r2SCAN gives CaRhZn (Pnma) a formation energy of -0.48 eV/atom.